Calculated properties

PBEsol run on SnSi7C8 [Cm] (remark: doubtful) finished: electron band mass = 0.35 m₀
PBE run on tetragonal Cs2RbTaO8 [I-42m] finished: electron band mass = 1.28 m₀
PBEsol run on cubic perovskite NaTaO3, +2% equibiaxial strain in (001) (remark: doubtful) finished: electron band mass = 0.40 m₀
r²SCAN run on monoclinic MgZrO3 [Cm], (001)-plane biaxial strain: -3.6%, cell clamped out of plane (remark: doubtful) finished: electron band mass = 1.37 m₀
vdW-DF-C09 run on trigonal Mg2SSe [P3m1] finished: electron band mass = 0.22 m₀
PBE run on Li2Si2O5 [I41/a] finished: electron band mass = 0.67 m₀
PBE+D3(BJ) run on Cd2SSe [P3m1] finished: electron band mass = 0.10 m₀
r2SCAN+D3(BJ) run on BrF3 [Cmc21] finished: electron band mass = 1.45 m₀
PBEsol run on K2BiCPO7 [P21/m], +4.5% uniaxial strain along [100], other dimensions held finished: electron band mass = 1.13 m₀
r²SCAN run on rhombohedral GeSi5N8 [R-3m] finished: electron band mass = 0.34 m₀
r²SCAN run on HfSnS3O [Cm], +1.2% uniaxial strain along [010] finished: electron band mass = 0.42 m₀
PBE run on ZrTi3O8 [P2/m], +1.5% biaxial strain in the (100) plane (remark: doubtful) finished: electron band mass = 1.01 m₀
vdW-DF-cx run on rhombohedral ScZnAlO4 [R3m], (0001)-plane biaxial strain: -3%, cell clamped out of plane finished: electron band mass = 0.44 m₀
PBE run on tetragonal CaSrTi2O6 [P4mm] (remark: doubtful) finished: electron band mass = 0.66 m₀
LDA run on rhombohedral LiCoOSe [R3m], under an applied pressure of 6 GPa finished: electron band mass = 1.74 m₀
GLLB-SC run on trigonal Ga3PAs2 [P3m1], under an applied pressure of 2 GPa finished: electron band mass = 0.18 m₀
PBE run on monoclinic ZrTiO4 [P21/m], under an applied pressure of 15 GPa finished: electron band mass = 1.81 m₀
LDA run on rhombohedral MgZnSi2O6 [R3] finished: electron band mass = 0.40 m₀
LAK run on monoclinic SnWO5 [Pm] (remark: doubtful) finished: electron band mass = 0.47 m₀
r²SCAN run on sodalite-type Ca4Al6O12S [I-43m] finished: electron band mass = 0.44 m₀
PBE run on marcasite FeS2, +2% equibiaxial strain in (001) finished: electron band mass = 1.49 m₀
PBE run on trigonal Cu2ScGaO4 [P-3m1] finished: electron band mass = 0.47 m₀
PBE run on hexagonal KSrCO3F [P-6m2], +0.75% uniaxial deformation along [0001] finished: electron band mass = 0.62 m₀
r²SCAN run on Sr2ZrHfO6 [P4/mmm], at 16 GPa finished: electron band mass = 0.47 m₀